crystal  space group  theory  density of states N(E) averaged over approximately EF ± 0.4 eV [states/eV per atom]
PdIn2  Fddd  r2SCAN+SOC  0.336